First-principles data

PET-OMAD-S (machine-learned potential) run on tetragonal SrMg5N2Sb2 (space group I4/mmm, no. 139) finished: bulk modulus = 73 GPa
MACE-MPA-0 (machine-learned potential) run on triclinic WRu2 intermetallic (space group P-1, no. 2) (remark: doubtful) finished: bulk modulus = 333 GPa
MACE-MPA-0 (machine-learned potential) run on IrSb2 (space group Fm-3m) finished: bulk modulus = 114 GPa
rev-vdW-DF2 run on ScNiSn (space group F-43m) finished: bulk modulus = 100 GPa
MACE-MPA-0 (machine-learned potential) run on LaPdZn2Al (space group Imm2) finished: bulk modulus = 66 GPa
DFT (PBEsol) run on hexagonal RbCsY2Se4 (rubidium cesium yttrium selenide) (space group P-6m2, no. 187) finished: bulk modulus = 39 GPa
HSE06 hybrid DFT run on cubic LiScAuAl intermetallic (space group F-43m, no. 216) finished: bulk modulus = 98 GPa
PET-OMAD-S (machine-learned potential) run on tetragonal Ti2ZrAl5 intermetallic (space group I4/mmm, no. 139) finished: bulk modulus = 104 GPa